## Co3Ga2 [P4/mmm]
GGA-PBEsol results
transverse speed of sound in a polycrystal: 2.910 km/s
elastic Debye temperature: 432.9 K

## Si2Ge3C3 [Cm, no. 8]
r2SCAN meta-GGA results
transverse speed of sound in a polycrystal: 5.107 km/s
elastic Debye temperature: 701.1 K

## Ta3V2Si [Cmmm, no. 65]
PET-OMat-S (machine-learned potential) results
transverse speed of sound in a polycrystal: 1.974 km/s
elastic Debye temperature: 264.9 K

## Hg8S6TeSe [Cm, no. 8]
PET-MAD-S 1.6 (machine-learned potential) results
transverse speed of sound in a polycrystal: 1.288 km/s
elastic Debye temperature: 143.3 K

## Y3LuSi4 [Cm, no. 8]
r2SCAN meta-GGA results
transverse speed of sound in a polycrystal: 3.622 km/s
elastic Debye temperature: 429.8 K

## SrCaPt2Al6 [Amm2, no. 38]
PET-OMAD-S (machine-learned potential) results
transverse speed of sound in a polycrystal: 2.369 km/s
elastic Debye temperature: 291.1 K

## Cs2CaZn2SeS3 [Cm, no. 8]
PET-OMAD-S+D3(BJ) (machine-learned potential) results
transverse speed of sound in a polycrystal: 2.204 km/s
elastic Debye temperature: 249.1 K

## Mn4Al4Si3Ge [I4mm]
PET-OMat-S (machine-learned potential) results
transverse speed of sound in a polycrystal: 3.738 km/s
elastic Debye temperature: 513.3 K

## Ti8CoNi3 [C2/m, no. 12]
EAM (force field) results
transverse speed of sound in a polycrystal: 2.539 km/s
elastic Debye temperature: 342.4 K

## Ir2Pd2Co3NiSi4 [Fmm2, no. 42]
SevenNet-l3i5 (machine-learned potential) results
transverse speed of sound in a polycrystal: 2.409 km/s
elastic Debye temperature: 347.9 K

## CuBSTe [I212121, no. 24]
GGA-PBEsol results
transverse speed of sound in a polycrystal: 2.767 km/s
elastic Debye temperature: 357.2 K

## RbSc5Te2Se6 [Cm, no. 8]
PET-OMat-S (machine-learned potential) results
transverse speed of sound in a polycrystal: 2.056 km/s
elastic Debye temperature: 224.1 K

## PdPt5Ge3 [Amm2, no. 38]
GGA-PBEsol results
transverse speed of sound in a polycrystal: 1.611 km/s
elastic Debye temperature: 219.7 K

## Mo2Ir3Pt3 [Pm, no. 6]
MACE-MPA-0 (machine-learned potential) results
transverse speed of sound in a polycrystal: 2.790 km/s
elastic Debye temperature: 377.7 K

## PbCd3Se2S2 [Cm, no. 8]
r2SCAN meta-GGA results
transverse speed of sound in a polycrystal: 1.402 km/s
elastic Debye temperature: 154.7 K

## Zn4SiGe3O12 [P-1]
MACE-MPA-0 (machine-learned potential) results
transverse speed of sound in a polycrystal: 4.125 km/s
elastic Debye temperature: 647.5 K

## Fe2Co2Ni5Au3 [Cm, no. 8]
EAM (force field) results
transverse speed of sound in a polycrystal: 1.846 km/s
elastic Debye temperature: 266.4 K

## Cd2TaNbO7 [Cm, no. 8]
SevenNet-0 (machine-learned potential) results
transverse speed of sound in a polycrystal: 1.989 km/s
elastic Debye temperature: 264.0 K

## Ag3Cu3Pt [Cmcm, no. 63]
EAM (force field) results
transverse speed of sound in a polycrystal: 1.731 km/s
elastic Debye temperature: 238.5 K

## Zn4SeS2Te [I-4, no. 82]
SevenNet-l3i5 (machine-learned potential) results
transverse speed of sound in a polycrystal: 2.210 km/s
elastic Debye temperature: 258.6 K

## Rh6Ni5Pt3 [Amm2, no. 38]
PET-OMat-S (machine-learned potential) results
transverse speed of sound in a polycrystal: 2.736 km/s
elastic Debye temperature: 383.5 K

## Fr2Na3LiP2 [Pm]
PET-MAD-S 1.6 (machine-learned potential) results
transverse speed of sound in a polycrystal: 1.306 km/s
elastic Debye temperature: 139.5 K

## Ba4SrCaO6 [C2/m, no. 12]
rigid-ion Morse (force field) results
transverse speed of sound in a polycrystal: 2.458 km/s
elastic Debye temperature: 306.2 K

## Cs3Rb2AuBiSb [R3m, no. 160]
PET-OMAD-S (machine-learned potential) results
transverse speed of sound in a polycrystal: 1.123 km/s
elastic Debye temperature: 107.2 K

## Mn2Fe7Co [P1, no. 1]
MEAM (force field) results
transverse speed of sound in a polycrystal: 3.122 km/s
elastic Debye temperature: 456.7 K

## CoNi2Cu2 [P-3m1, no. 164]
GGA-PBEsol results
transverse speed of sound in a polycrystal: 3.046 km/s
elastic Debye temperature: 459.9 K

## ZnCd7S2Se4Te2 [Imm2]
Stillinger-Weber (force field) results
transverse speed of sound in a polycrystal: 2.287 km/s
elastic Debye temperature: 250.6 K

## Co2NiPt2 [Amm2]
EAM (force field) results
transverse speed of sound in a polycrystal: 1.980 km/s
elastic Debye temperature: 287.1 K

## MgZrSc5Sn [Amm2, no. 38]
PET-OMat-S (machine-learned potential) results
transverse speed of sound in a polycrystal: 2.961 km/s
elastic Debye temperature: 343.4 K

## NbSnPb [Cc, no. 9]
PET-MAD-S 1.6 (machine-learned potential) results
transverse speed of sound in a polycrystal: 2.144 km/s
elastic Debye temperature: 248.5 K

## FeIr5In4 [P4/mmm, no. 123]
r2SCAN meta-GGA results
transverse speed of sound in a polycrystal: 2.128 km/s
elastic Debye temperature: 281.9 K

## CaCoPdGe2 [I-4m2, no. 119]
GGA-PBEsol results
transverse speed of sound in a polycrystal: 2.550 km/s
elastic Debye temperature: 329.6 K